{"compound": "Pb2Sn6Se5S3", "space_group": "Cm", "method": "rev-vdW-DF2", "mixing energy relative to PbSn3S4 and PbSn3Se4 in the Pm structure [meV atom⁻¹]": 9.011}